Computed values

r2SCAN+rVV10 predicts that BaSn2As2 in P42mc has a shear modulus of elasticity of 20 GPa and a Young's modulus (Y) of 51 GPa.
r2SCAN predicts that Ti₈Ni₂MgLiN₁₂ in C2/m, No. 12 has a shear modulus of elasticity of 89 GPa and a Young's modulus (Y) of 235 GPa.
r2SCAN gives Cd₂Zr₃B₄ in R-3m, No. 166 a shear modulus of elasticity of 86.4 GPa and a Young's modulus (Y) of 214 GPa.
r2SCAN+rVV10 gives Sr2N in R-3m a shear modulus of elasticity of 11 GPa and a Young's modulus (Y) of 30 GPa.